formula & space group & case & theory & remark & result \\
\hline
(110) LuZn₂ surface & Imma & 3.7 Å thin film & HSE06 hybrid DFT & doubtful: it includes the strain energy of another functional's geometry & specific surface energy 1.42 J/m2 \\
Zr₅Ga₃ & P6₃/mcm & Al(Ga), x_Al = 16.7% & HSE12s & - & mean density of states in a window of roughly ±0.4 eV centred on EF 0.698 states/eV per atom \\
(110) Nb₂FePd surface & P4/mmm & 6.0 Å thin film & HISS & - & mean density of states in a window of roughly ±0.2 eV centred on EF 0.457 states/eV per atom \\
CaZnO2 & Pmmn & - & r2SCAN+rVV10 & doubtful: it includes the strain energy of another functional's geometry & E_form -2.42 eV atom⁻¹ \\
Co7Pt6 & R-3m & (10-11) surface, 8.1 Å film & r2SCAN meta-GGA & - & average nearest-neighbor distance 2.466 Å; extent of the slab's atomic coordinates along the surface normal 7.316 Å; shortest interatomic distance 2.306 Å \\
Ti₄SiC₂ & Cmcm & - & HSE06 hybrid DFT & - & mean density of states in a window of roughly ±0.4 eV centred on EF 0.333 states/eV per atom \\
ScAuAl & P-62c & Pd substituting for Au (next to 6 Al and 3 Sc), 1 in 12 & DFT (PBEsol) & doubtful: the k-mesh, or the interpolation on it, may be too coarse & a 7.282 Å; lattice parameter c 7.025 Å; mean dopant-site bond length (CN = 9) 2.675 Å; ΔV/V (per-atom volumes) -1.032 % \\
KTlCl₂ & R3m & Ba(K), on 1 of 7 sublattice sites & LC-ωPBE & - & computed highest occupied to lowest unoccupied eigenvalue gap 5.349 eV; cell spin magnetic moment 1 μ_B; largest on-site spin moment 0.123 μ_B \\
MnFePd₂Ni₄ & Pmm2 & Ag(Pd) (next to 2 Fe, 2 Mn, 6 Ni and 2 Pd), on 1 of 8 sublattice sites & DFT (PBEsol) & - & a 3.631 Å; b lattice parameter 3.634 Å; lattice parameter c 7.264 Å; mean dopant-site bond length (CN = 12) 2.625 Å; ΔV/V (per-atom volumes) 0.477 % \\
CuAuF₅ & C2/c & Li(Cu), on 1 of 4 sublattice sites & rVV10 & doubtful & substitution energy -1.92 eV \\
zircon ScVO₄ & - & Hf(V), on 1 of 8 sublattice sites & r2SCAN meta-GGA & - & a 6.792 Å; lattice parameter c 6.221 Å; mean dopant-site bond length (CN = 4) 1.929 Å; ΔV/V (per-atom volumes) 2.033 % \\
MoZnInF₆ & P312 & V(F)×, supercell size: 27 atoms & HSE06 hybrid DFT & - & computed highest occupied to lowest unoccupied eigenvalue gap 1.690 eV; cell spin magnetic moment 10 μ_B; largest on-site spin moment 2.857 μ_B \\
Ag3Cu2 & P4mm & (110) surface, 6.1 Å film & DFT-LDA & doubtful: it includes the strain energy of another functional's geometry & specific surface energy 1.43 J/m2 \\
LuHCl & R3̄m & - & r2SCAN+D3(BJ) & - & computed energy gap 0.00 eV \\
SnSi5 & P1 & neutral Si vacancy (site 1 of 10), 36-atom cell, Sn-rich & DFT (PBEsol) & - & formation energy E_f 1.91 eV \\
CaPtSiGe₂ & I4mm & La(Ca), x_La = 10% & r2SCAN meta-GGA & - & mean density of states in a window of roughly ±0.4 eV centred on EF 0.312 states/eV per atom \\